r2SCAN meta-GGA run on interstitial O at the coincidence interface of tetragonal MoSi2(110) with O-terminated α-quartz SiO2(0001), one solute atom per 1.59 nm², matched at 9:7 surface cells, rotated by 19°, SiO2 strained by 4.4% and 4% (remark: not checked against measurements; an idealized interface, with no sites tried inside the SiO2; the partner has distorted; the fracture surfaces are metastable; the conductor would break within itself first; the bare oxygen-rich face may have a lower form) finished: free-surface segregation energy from an interstitial site in bulk MoSi2 (negative if bound), solute on the MoSi2 fracture surface = -4.75 eV